Computed values

## 4H-silicon carbide (space group No. 186), nitrogen in an interstitial position (N_{i}), 4H polytype, charge 0, Cs symmetry, local vibrational mode: the 3rd highest of 4
r2SCAN results
harmonic ¹⁴N → ¹⁵N isotope shift for the defect N atom: -25.8 1/cm

## c-silicon, nitrogen-antimony pair (N_{Si}–Sb_{Si}), charge 0, C3v symmetry, local vibrational mode: the only one, 2-fold degenerate
r2SCAN results
harmonic ¹⁴N → ¹⁵N isotope shift for the defect N atom: -17.8 1/cm